Compound  System  Method  Remark  Result
gaseous PH(SiH3)  name: hydrido(silyl)phosphorus  ωB97M-V//ωB97X-D3(BJ)  -  change in the cation's energy on relaxing from the neutral's geometry (the cation is rearranged) -1.66 eV; change in the anion's energy on relaxing from the neutral's geometry -0.15 eV
gaseous Ni(CO)2(thf)  name: dicarbonyl(tetrahydrofuran)nickel  ωB97M-V//ωB97X-D3(BJ)  -  change in the cation's energy on relaxing from the neutral's geometry -0.69 eV
gaseous Ga(NH2)3  name: triamidogallium  ωB97M-V//ωB97X-D3(BJ)  -  change in the cation's energy on relaxing from the neutral's geometry -0.43 eV
gaseous PtBr(CO)2  name: bromodicarbonylplatinum  ωB97M-V//ωB97X-D3(BJ)  -  change in the cation's energy on relaxing from the neutral's geometry -0.34 eV; change in the anion's energy on relaxing from the neutral's geometry -0.78 eV
gaseous N2O  name: nitrous oxide  ωB97M-V//ωB97X-D3(BJ)  -  change in the cation's energy on relaxing from the neutral's geometry -0.01 eV
gaseous Hf(NEt2)2  name: bis(diethylamido)hafnium  ωB97M-V//ωB97X-D3(BJ)  -  change in the cation's energy on relaxing from the neutral's geometry (the cation is rearranged) -0.77 eV
gaseous AlEt  name: ethylaluminium  ωB97M-V//ωB97X-D3(BJ)  -  change in the cation's energy on relaxing from the neutral's geometry -0.12 eV
gaseous In(CF3)3  name: tris(trifluoromethyl)indium  ωB97M-V//ωB97X-D3(BJ)  -  change in the cation's energy on relaxing from the neutral's geometry -1.46 eV; change in the anion's energy on relaxing from the neutral's geometry -1.01 eV
gaseous AlMeF2  name: difluoro(methyl)aluminium  ωB97M-V//ωB97X-D3(BJ)  -  change in the cation's energy on relaxing from the neutral's geometry -1.14 eV
gaseous Ru(CO)4(NCMe)  name: (acetonitrile)tetracarbonylruthenium  ωB97M-V//ωB97X-D3(BJ)  -  change in the cation's energy on relaxing from the neutral's geometry -1.08 eV
gaseous FeOF2  name: difluorooxoiron  ωB97M-V//ωB97X-D3(BJ)  a ground state's spin is unsure; spin-contaminated  change in the cation's energy on relaxing from the neutral's geometry -0.20 eV
gaseous ScFCl2  name: dichlorofluoroscandium  ωB97M-V//ωB97X-D3(BJ)  -  change in the cation's energy on relaxing from the neutral's geometry -0.94 eV; change in the anion's energy on relaxing from the neutral's geometry -0.25 eV
gaseous HfI(NMe2)  name: (dimethylamido)iodohafnium  ωB97M-V//ωB97X-D3(BJ)  -  change in the cation's energy on relaxing from the neutral's geometry -0.25 eV; change in the anion's energy on relaxing from the neutral's geometry -0.20 eV
gaseous Rh(NH2)  name: amidorhodium  ωB97M-V//ωB97X-D3(BJ)  -  change in the cation's energy on relaxing from the neutral's geometry -0.01 eV
gaseous TeO2(OH)  name: hydroxodioxotellurium  ωB97M-V//ωB97X-D3(BJ)  -  change in the cation's energy on relaxing from the neutral's geometry (the cation is rearranged) -1.35 eV; change in the anion's energy on relaxing from the neutral's geometry -0.41 eV
gaseous Si(OMe)3(OtBu)  name: (tert-butoxy)trimethoxysilane  ωB97M-V//ωB97X-D3(BJ)  -  change in the cation's energy on relaxing from the neutral's geometry -0.85 eV
gaseous SiMe2(OSiH3)  name: dimethyl(siloxo)silicon  ωB97M-V//ωB97X-D3(BJ)  -  change in the cation's energy on relaxing from the neutral's geometry -1.33 eV; change in the anion's energy on relaxing from the neutral's geometry -0.70 eV
gaseous Zr(CH2SiMe3)Cl3  name: trichloro(trimethylsilylmethyl)zirconium  ωB97M-V//ωB97X-D3(BJ)  -  change in the cation's energy on relaxing from the neutral's geometry (the cation is rearranged) -0.79 eV; change in the anion's energy on relaxing from the neutral's geometry -0.57 eV
gaseous SnMe3(Me-amd)  name: (N,N'-dimethylacetamidinato)trimethyltin  ωB97M-V//ωB97X-D3(BJ)  -  change in the cation's energy on relaxing from the neutral's geometry -0.35 eV
gaseous AlCpH  name: (cyclopentadienyl)hydridoaluminium  ωB97M-V//ωB97X-D3(BJ)  -  change in the cation's energy on relaxing from the neutral's geometry -1.20 eV; change in the anion's energy on relaxing from the neutral's geometry (the anion is rearranged) -0.84 eV
gaseous IrF2(OH)  name: difluoro(hydroxo)iridium  ωB97M-V//ωB97X-D3(BJ)  -  change in the cation's energy on relaxing from the neutral's geometry -0.66 eV; change in the anion's energy on relaxing from the neutral's geometry -0.54 eV
gaseous CuCp(CNMe)  name: (cyclopentadienyl)(methyl isocyanide)copper  ωB97M-V//ωB97X-D3(BJ)  -  change in the cation's energy on relaxing from the neutral's geometry -0.12 eV
gaseous MoF5(OH)  name: pentafluoro(hydroxo)molybdenum  ωB97M-V//ωB97X-D3(BJ)  -  change in the cation's energy on relaxing from the neutral's geometry -1.96 eV; change in the anion's energy on relaxing from the neutral's geometry -0.68 eV
gaseous Nb(OEt)3  name: triethoxoniobium  ωB97M-V//ωB97X-D3(BJ)  -  change in the cation's energy on relaxing from the neutral's geometry -0.14 eV
gaseous W(O)Me2  name: dimethyloxotungsten  ωB97M-V//ωB97X-D3(BJ)  a ground state's spin is unsure  change in the cation's energy on relaxing from the neutral's geometry -1.02 eV; change in the anion's energy on relaxing from the neutral's geometry -0.01 eV
gaseous MoCl4(NCMe)  name: (acetonitrile)tetrachloromolybdenum  ωB97M-V//ωB97X-D3(BJ)  -  change in the cation's energy on relaxing from the neutral's geometry -0.18 eV; change in the anion's energy on relaxing from the neutral's geometry -0.83 eV
gaseous RhHCl  name: chlorohydridorhodium  ωB97M-V//ωB97X-D3(BJ)  -  change in the cation's energy on relaxing from the neutral's geometry (the cation is rearranged) -1.59 eV; change in the anion's energy on relaxing from the neutral's geometry -0.57 eV
gaseous Re(OMe)  name: methoxorhenium  ωB97M-V//ωB97X-D3(BJ)  -  change in the cation's energy on relaxing from the neutral's geometry -0.06 eV; change in the anion's energy on relaxing from the neutral's geometry -0.31 eV
gaseous BH2(NHtBu)  name: (tert-butylamino)borane  ωB97M-V//ωB97X-D3(BJ)  -  change in the cation's energy on relaxing from the neutral's geometry -0.47 eV
gaseous OsOF2  name: difluorooxoosmium  ωB97M-V//ωB97X-D3(BJ)  -  change in the cation's energy on relaxing from the neutral's geometry -0.26 eV; change in the anion's energy on relaxing from the neutral's geometry -0.61 eV
gaseous GaH3  name: gallium trihydride  ωB97M-V//ωB97X-D3(BJ)  -  change in the cation's energy on relaxing from the neutral's geometry (the cation is in loosely held pieces) -0.96 eV; change in the anion's energy on relaxing from the neutral's geometry -0.09 eV
gaseous NbO2  name: niobium dioxide  ωB97M-V//ωB97X-D3(BJ)  -  change in the cation's energy on relaxing from the neutral's geometry -0.11 eV